First-principles data

With r2SCAN, we obtain for YCuSe2 (P3m1) a mass density of 5.59 g/cm³, a formation energy ΔE_cp relative to the most competing phases of 12 meV/atom and a cohesive energy E_c of 4.70 eV atom⁻¹. As measured, YCuSe2 (trigonal, P-3) has a density of 5.57 g/cm³ (X-ray).

With r²SCAN+rVV10, we obtain for interstitial H in BeAl2SnAs4 (Pmn21) a lattice volume expansion due to a single hydrogen interstitial of 13.9 Å3 and a net cell magnetic moment change ΔM for one added H atom of 0.00 Bohr magnetons.

With HSE06, we obtain for Sn3GeS8 (R-3m) a calculated minimum direct band gap of 1.75 eV.

With a learned potential, on a structure that the potential relaxed and DFT didn't, we obtain for Ni2MgTb2 (R-3) a MLIP-relaxed volume (no DFT relaxation) of 20.23 Å^3/atom, an energy of formation ΔE_f from a machine-learned interatomic potential at the geometry optimized with that potential rather than DFT of -0.294 eV atom⁻¹ and a machine-learned force field energy above the hull of competing phases (MLFF-optimised geometry, not optimised by DFT) of 72 meV/atom.

With r2SCAN, we obtain for a (110)-oriented surface of wurtzite-derived manganese germanium nitride a surface energy of 1.7 J m⁻².

With PBEsol, we obtain for Al4CoSr (Pmma) an incompressibility of 67 GPa.

Calculations on LuP2O2N3 (Pnma) with r2SCAN yield a calculated energy gap of 3.9 eV.

With r²SCAN+rVV10, we obtain for CO2P2F10 (R-3m) a calculated minimum direct band gap of 7.77 eV.